Computed values

According to ωB97X-D3(BJ), gaseous InH2(OSiMe3)⁻ (doublet, anion of: dihydrido(trimethylsiloxo)indium) has an In–H interatomic distance (central atom to ligand) of 1.784 Å, an interatomic distance d(In-O) of 2.109 Å, a ∠H–In–H of 114 ° and a θ(H–In–O) of 104 °.

At the CCSD(T)//ωB97X-D3(BJ) level, gaseous ZnEt(OMe) (name: ethyl(methoxo)zinc) (remark: not checked against measurements; the ion is at best metastable) shows an adiabatic electron affinity EA_ad of -0.14 eV and a vertical photodetachment energy of the anion of 0.73 eV.

According to RPBE, interstitial B at the metastable form of the coincidence interface of Al-terminated θ-CuAl2(001) with N-terminated WC-type TaN(0001) (one solute atom per 1.08 nm², matched at 3:15 surface cells, rotated by 15°, TaN strained by 0.1% and -3.7%) (remark: not checked against measurements; an idealized interface, with no sites tried inside the TaN; the clean interface may be only metastable; a lower structure may exist) has a segregation energy for the energetically preferred site, interstitial solute in bulk CuAl₂ as reference (negative = stable segregation) of -0.38 eV.

At the optB88-vdW//rev-vdW-DF2 level, the reaction CH3NH* → CH3N* + H* on Si-terminated Mo5Si3(110) (remark: not checked against measurements) shows a reaction energy at infinite separation of the adsorbed species of -0.33 eV.

According to DD-PBE0 on HSE06 geometries, W incorporated on the Hf sublattice (W_Hf) in monoclinic hafnium oxide (P2₁/c, #14) (charge +1, spin 1/2, about C1 symmetry, nucleus: W with 7 O at 1.91 to 2.21 Å, part of the defect and with the most spin) (remark: transition-metal guests' couplings missed their lab check; much of the isotropic part may be the PAW potential's error; the PAW potential made test molecules' isotropic parts too large; the orbital term is left out, and may be large; the isotropic part lacks core polarization) has an isotropic component of the ¹⁸³W hyperfine interaction of -195 MHz.

According to transition-state theory on HSE06-D3(BJ)//r2SCAN+rVV10, the reaction C5H15N2OSi* + H* → C5H16N2OSi at a full inhibitor layer of tris(dimethylamino)(methyl)silane (bound by SiMe(NMe2)3 + H* → SiC5H15N2* + C2H7N; 1.4 per nm²) on amorphous SiO₂ surface with an OH density of 4.1 nm⁻² (surface cell area 1.45 nm²) (remark: r2SCAN+rVV10 missed its lab check on layers' densities and losses; no saddle was found; one patch of a glass that a learned potential made; the slab has a lower form; with estimated vibrations) has a base-10 logarithm of the per-site net rate in s⁻¹ at 150 °C, assuming no competing reactions of -39.6, a base-10 logarithm of the per-site net rate in s⁻¹ at 250 °C, assuming no competing reactions of -28.2, a base-10 logarithm of the per-site net rate in s⁻¹ at 350 °C, assuming no competing reactions of -20.5 and a base-10 logarithm of the per-site net rate in s⁻¹ at 450 °C, assuming no competing reactions of -15.0.

According to optB88-vdW//rev-vdW-DF2, SiF₃ on the Si-terminated (110) surface of Mo₃Si (remark: the same calculation in rev-vdW-DF2 missed its lab check) has a formation energy relative to HF(g), SiH₄(g) and H₂(g) of -4.80 eV.

According to DFT (r2SCAN), a substitutional fluorine impurity (F_O) in an amorphous oxide of Ga and Zn in the atomic ratio 2:1 (charge -1, as a fluoride ion, with two electrons trapped near it, with F bonded to Ga at 1.94 Å, Ga at 2.04 Å) (remark: a learned potential made the glass) has a maximum harmonic wavenumber ν̃_max of the defect atoms, host held fixed of 414 cm^-1 and a Bader charge q_Bader of that F of -0.80 e.

At the PBEsol + Landauer transport level, Ta substituting for Si at the Σ11 (113)[11̄0] symmetric tilt grain boundary in fluorite CoSi₂ (with 2.13 solute atoms per square nanometre) (remark: the same calculation in r2SCAN missed its lab check on pure metals' clean boundaries; may not be converged) shows an impurity-induced excess boundary resistance (resistance × area) of 1.24 fΩ m², a resistance-area product of 3.11 fΩ m², a mean probability of electron backscattering at the interface of 71.6 % and an area-normalized Landauer conductance of 0.2303 ×10¹⁵ S/m².

According to optB88-vdW//rev-vdW-DF2, EtCpH adsorbed on Ir(111) (EtCpH: 1-ethylcyclopentadiene) (remark: the same calculation in rev-vdW-DF2 missed its lab check on binding energies) has a ΔG_ads (harmonic approximation, 200 °C, 10 Pa) of -0.97 eV, a ΔG_ads (harmonic approximation, 300 °C, 10 Pa) of -0.66 eV and a ΔG_ads (harmonic approximation, 400 °C, 10 Pa) of -0.35 eV.

At the DFT (r2SCAN) level, Si substituting for Ti at the metastable form of the coincidence interface of C54 TiSi2(001) with N-terminated wurtzite AlN(000-1) (substituting on the most compressed Ti site, one antisite atom per 0.79 nm², matched at 4:9 surface cells, rotated by 0.1°, AlN strained by 2.5% and 1.9%, with a the shortest axis and c the longest) (remark: not checked against measurements; an idealized interface, with no sites tried inside the AlN; the clean interface may be only metastable) shows a ΔE_seg from a substitutional site in bulk TiSi₂ (negative = attractive) of -2.30 eV.

According to unimolecular rate theory on ωB97M(2)//PBE0-D3(BJ), gaseous NbCp(CO)4 (10 Pa in N₂ carrier gas at 100 Pa) (remark: the same calculation in ωB97M-V missed its lab check on main-group rates; the fastest channel needs a change of spin, so may be far slower; a ground state's spin is unsure) has a log₁₀ k_uni,tot (s⁻¹), upper bound for one-step decomposition at T = 100 °C of -6.5, a log₁₀ k_uni,tot (s⁻¹), upper bound for one-step decomposition at T = 200 °C of -0.8, a log₁₀ k_uni,tot (s⁻¹), upper bound for one-step decomposition at T = 300 °C of 2.9, a log₁₀ k_uni,tot (s⁻¹), upper bound for one-step decomposition at T = 400 °C of 5.1 and a temperature at which the upper bound on the total single-step unimolecular decomposition rate constant reaches 0.01 s⁻¹ of 175 °C.

At the rev-vdW-DF2 level, the dissociation of adsorbed Ru(CH₂CHCH₂) into adsorbed Ru(CH₂CHCH) and H on Ru(0001) shows a length of the breaking C-H bond in the transition state of 1.54 Å, a magnitude of the TS imaginary frequency with the slab atoms held fixed of 811 cm^-1, a net adsorbate charge at the transition state from Bader analysis of -0.36 e and a ΔE_ZPE‡ for the forward reaction of -0.21 eV.

At the DFT (LDA) level, a 4 ML MoS₂ film with an AbA-CaC-AbA-BcB stacking pattern (stacking notation starts at the bottom, capitals mark anions) (remark: not checked against measurements) shows a van der Waals gap between the facing atomic planes of layers 1 and 2 from the bottom of 2.893 Å, a van der Waals gap between the facing atomic planes of layers 2 and 3 from the bottom of 2.898 Å and a van der Waals gap between the facing atomic planes of layers 3 and 4 from the bottom of 2.891 Å.

According to r2SCAN+rVV10, pyridine adsorbed on amorphous InGaZnO4 with 6.9 OH per nm² (molecularly adsorbed at 0.86 per nm²) (remark: one small patch, and a learned potential made the glass; the surface is metastable, as it has a lower form; a bond of the surface opens) has a substrate deformation energy E_def,sub of 0.56 eV, a deformation energy of the adsorbate of 0.02 eV, an interaction term of the adsorption energy, with adsorbate and surface in their deformed geometries of -1.66 eV and a nonlocal dispersion component of E_ads of -0.29 eV.

At the r2SCAN-D4//ωB97X-D3(BJ) level, the gas-phase dissociation SeH(NHMe) → Se(NHMe) + H (remark: not checked against measurements) shows a 0 K bond dissociation energy of 2.66 eV.